First-principles data

Task: estimate the AM05 result for Mg3ZnO4 [P-6m2].
Answer: formation energy -2.4 eV/atom

Q: What does HSE06 give for LiNaMoSe4 [I-4]?
A: The calculated smallest direct gap is 2.037 eV.

Task: estimate the HSE12 result for IrSiGe [Pmn21].
Answer: elastic Debye temperature 402.6 K

Q: What does DD-RSH-CAM give for Cs2Cu2Cl2IBr [No. 38] (+4.5% strain along [001], no Poisson relaxation)?
A: The calculated band gap is 5.2 eV.

Task: estimate the GGA-PBEsol result for the Ti-Rh-Co compound TiRhCo4 [No. 216].
Answer: bulk modulus 227 GPa

Task: estimate the LDA result for monoclinic silver(I) carbonate (+0.75% shear deformation between [001] and [010]).
Answer: calculated smallest direct gap 1.107 eV

Task: estimate the GGA-PBEsol result for the W-Zn-Ga compound WZn2Ga [No. 123].
Answer: bulk modulus 163 GPa

Q: What does r2SCAN+D3(BJ) give for Cs2NaRhI4Br2 [C2/m] (on the lattice of Rb2NaRhI4Br2)?
A: The static dielectric constant is 7.

Q: What does r²SCAN give for chalcopyrite zinc tin nitride [No. 122] (uniaxial [001] strain of +2%)?
A: The mean transverse strain is -0.775 %.

Task: estimate the r2SCAN+D3(BJ) result for OsOBr2 [No. 71] (remark: without LO-TO splitting).
Answer: highest zone-center phonon frequency 840 cm-1

Q: What does r²SCAN give for Nb2VFe3Ir3Ni3 [No. 2] (remark: doubtful)?
A: The density is 12.21 g/cm³, the mean distance to the nearest neighbour is 2.612 Å, the lattice constant a is 5.293 Å, the lattice constant b is 5.293 Å, the lattice constant c is 6.481 Å and the mean distance from V to its 12 nearest neighbours is 2.627 Å.

Task: estimate the PET-OMAD-S (machine-learned potential) result for the V-Cr compound V3Cr [No. 225] (remark: without LO-TO splitting).
Answer: highest zone-center phonon frequency 303 cm-1